Computed values

transition-state theory on r²SCAN+rVV10 predicts that the etch step Cl2(g) → Cl (on the site's neighbour Si) + Cl (on the site's own Si), with the surface's Si-Si (the named bond) parted (the first reaction of Cl2 near the Si-Si dimer bond of (*O)(*Si)(*SiCl)SiCl; O inserted in one of its back bonds) on Cl-terminated Si(100)-(2×1) (one Cl per dimer atom) (cell area 1.18 nm²) (remark: this method missed its lab check on barriers; another bond may react more easily) has a base-10 logarithm of the reaction rate in s⁻¹ per unoccupied site, starting from the gaseous reactant at 1 Torr and 25 °C of -4.4, a base-10 logarithm of the reaction rate in s⁻¹ per unoccupied site, starting from the gaseous reactant at 1 Torr and 250 °C of -1.5, a base-10 logarithm of the reaction rate in s⁻¹ per unoccupied site, starting from the gaseous reactant at 1 Torr and 600 °C of 0.3, a log10(k/s⁻¹) for barrier crossing from the adsorbed state at 25 °C of 2.2 and a log10(k/s⁻¹) for barrier crossing from the adsorbed state at 250 °C of 6.3. transition-state theory on r²SCAN+rVV10 predicts that the reaction O-AlMe2* + N2O → O-AlMe(OMe)* + N2 (oxidant's insertion; following O-H* + AlMe3 → O-AlMe2* + CH4; the grafted Al is bonded to one O and one OH of the surface) on SiO₂(101) surface (α-cristobalite) bearing 4.9 OH/nm² as single silanols (1.63 nm² supercell) (remark: not checked against measurements) has a log₁₀ of the rate of crossing the barrier from the gas, per free site, in s⁻¹, at p = 1 Torr and T = 100 °C of -15.2, a log₁₀ of the rate of crossing the barrier from the gas, per free site, in s⁻¹, at p = 1 Torr and T = 200 °C of -11.3, a log₁₀ of the rate of crossing the barrier from the gas, per free site, in s⁻¹, at p = 1 Torr and T = 300 °C of -8.7, a log₁₀ of the rate of crossing the barrier from the gas, per free site, in s⁻¹, at p = 1 Torr and T = 400 °C of -6.9, a log10(k/s⁻¹) from the adsorbed state at 100 °C of -9.1 and a log10(k/s⁻¹) from the adsorbed state at 200 °C of -4.4. transition-state theory on HSE06-D3(BJ)//r²SCAN+rVV10 predicts that the reaction SiH3CH3(g) → SiH2CH3* + H* (dissociative adsorption) at the two atoms of one dimer (bare Ge and bare Ge) on silicon (001) with a three-layer germanium overlayer and a clean (2×1) surface (2.36 nm² supercell) (remark: r2SCAN+rVV10 missed its lab check on barriers) has a log₁₀ of the rate of crossing the barrier from the gas, per free site, in s⁻¹, at p = 1 Torr and T = 400 °C of 1.7, a log₁₀ of the rate of crossing the barrier from the gas, per free site, in s⁻¹, at p = 1 Torr and T = 600 °C of 2.0, a log₁₀ of the rate of crossing the barrier from the gas, per free site, in s⁻¹, at p = 1 Torr and T = 800 °C of 2.2, a log₁₀ of the rate of crossing the barrier from the gas, per free site, in s⁻¹, at p = 1 Torr and T = 1000 °C of 2.3, a log10(k/s⁻¹) from the adsorbed state at 400 °C of 7.9 and a log10(k/s⁻¹) from the adsorbed state at 600 °C of 9.0.